{"formula": "gaseous RhCl(CO)2", "case": "10 Pa in 100 Pa of N2", "xc": "unimolecular rate theory on r²SCAN-D4//PBE0-D3(BJ)", "remark": "the same calculation in ωB97M-V missed its lab check on main-group rates; faster routes may be missing", "log10 of the upper limit to the total single-step unimolecular decomposition rate in s⁻¹ at 100 °C": -14.2, "log10 of the upper limit to the total single-step unimolecular decomposition rate in s⁻¹ at 200 °C": -7.2, "log10 of the upper limit to the total single-step unimolecular decomposition rate in s⁻¹ at 300 °C": -2.7, "log10 of the upper limit to the total single-step unimolecular decomposition rate in s⁻¹ at 400 °C": 0.5, "T(k_tot,upper = 0.01 s⁻¹) for one-step unimolecular decomposition [°C]": 320}
{"formula": "gaseous CH3C(O)CHCCH2", "case": "10 Pa diluted in 100 Pa N₂", "xc": "unimolecular rate theory on PBE0-D3(BJ)", "remark": "the same calculation in ωB97M-V missed its lab check on main-group rates; faster routes may be missing", "log10 of the upper limit to the total single-step unimolecular decomposition rate in s⁻¹ at 100 °C": -25.0, "log10 of the upper limit to the total single-step unimolecular decomposition rate in s⁻¹ at 200 °C": -15.5, "log10 of the upper limit to the total single-step unimolecular decomposition rate in s⁻¹ at 300 °C": -9.4, "log10 of the upper limit to the total single-step unimolecular decomposition rate in s⁻¹ at 400 °C": -5.1, "T(k_tot,upper = 0.01 s⁻¹) for one-step unimolecular decomposition [°C]": 500}